Simulation summary

Compound  Symmetry  Method  Largest lasting moment of a d shell in the paramagnet [μB]  Largest instantaneous moment of a d shell [μB]  Mass enhancement of the quasiparticles
GaMnV  No. 107  PBEsol+DMFT  0.383  1.955  1.422
V2Te  I4/mmm  PBEsol+DMFT  0.478  2.023  1.492